DFT results

Formula & Space group & Functional & Total magnetic moment per atom [μB per atom] \\
\hline
rhombohedral barium chromium oxide Ba$_{3}$Cr$_{2}$O$_{8}$ & R-3m & PBE+D3 & 0.15 \\